barium gold oxide BaAuO2 (P63/mmc), F-on-O substitution (FO), 1/16 substitution by TM => substitution energy -2.29 eV
AsP3, sheet by HSE12s (remark: doubtful) => valence band maximum below the vacuum level 6.35 eV
niobium ruthenium nitride NbRuN (P4/nmm) by GAM => mean atomic volume 12.1 Å^3/atom
LaRhGa3 intermetallic (I4mm), neutral Ga-on-Rh antisite (GaRh), 25-atom host supercell by r2SCAN+D3(BJ)-ATM => N(E) within ~0.4 eV of EF 0.462 states/eV per atom
Au2Ag intermetallic (Fddd), Cd-on-Ag substitution (CdAg), 1/8 substitution by HSE => substitution energy -0.48 eV
Mn2Ga2Sn intermetallic, (0001) slab, approximately 15 Å thick, indexed in the ordered unit cell, with Cd on the outermost Ga sites by PBEsol+DMFT => maximum dynamically screened moment of a d shell in the paramagnetic state 2.795 Bohr magnetons, largest instantaneous d-shell moment m_inst 3.091 Bohr magnetons
kagome metal potassium vanadium antimonide by HSE => N(E) within ~0.4 eV of EF 0.457 states/eV per atom
potassium sodium zinc fluoride K2NaZnF6 (I4/m), Cd-on-Zn substitution (CdZn), 1/4 substitution by GGA-PBEsol => length of lattice vector a 5.881 angstrom, cell length c 8.449 angstrom, average nearest-neighbor distance at the 6-coordinate dopant site 2.101 angstrom, relative change in mean atomic volume 2.551 %